ZrO2, (010)-oriented film, thickness ~8 Å, Hf replacing the outermost Zr atoms; PBE; mean nearest-neighbor separation: 2.019 Å; z_max − z_min of the atomic positions: 6.813 Å; shortest interatomic distance between a substituted site and the remainder of the film: 1.917 Å
TaC, (001) film, about 11 Å thick, with Nb for the outermost Ta; PBEsol; mean nearest-neighbor separation: 2.173 Å; z_max − z_min of the atomic positions: 8.986 Å; shortest interatomic distance between a substituted site and the remainder of the film: 2.097 Å
Pb3Si2GeC6 (P31m); PBE; enthalpy of formation: 0.90 eV atom⁻¹
CdCoF4 (Cmmm), (010) face, 13.9 Å slab; RPBE; net magnetization: 0.50 μB/atom
WMo2TaN4 (P-6m2), Mn_Mo center, substituted fraction x = 1/8; PBEsol (remark: doubtful); substitutional energy: 0.62 eV
Li2Ga2Te3Se (Fmm2); PBEsol; enthalpy of formation: -0.63 eV atom⁻¹
wurtzite ZnTe (P6_3mc), (11-20) face, 10.7 Å slab; PBEsol; mean nearest-neighbor separation: 2.589 Å; slab thickness between the outermost nuclei: 8.898 Å; shortest interatomic distance d_min: 2.555 Å
GaAl2AsSb2 (Imm2), (100) face, 8.5 Å slab; PBEsol; E_surf: 0.62 J m-2
LiGaSSe (Pmn2_1), Hg_Ga center, substituted fraction x = 1/8; PBEsol; lattice parameter a: 3.802 Å; b-axis lattice constant: 8.294 Å; lattice parameter c: 5.565 Å; mean distance between the dopant and its 4 nearest neighbours: 2.602 Å; change in cell volume per atom: 0.876 %
ordered Sn0.5Ge0.5 (P3m1), Bi_Ge center (next to 4 Ge), substituted fraction x = 1/12; MS2 (remark: doubtful: it includes the strain energy of another functional's geometry); substitutional energy: 0.40 eV
ordered W0.5Mo0.5O3 (P4cc); PBE0; theoretical largest eigenvalue gap in the neighborhood of the Fermi level: 2.721 eV; theoretical gap between the highest occupied and lowest unoccupied levels: 2.721 eV
Mg2ZnO3 (Immm), (010) surface, 4.3 Å film; PBEsol+D3(BJ) (remark: doubtful: it includes the strain energy of another functional's geometry); E_surf: 1.59 J m-2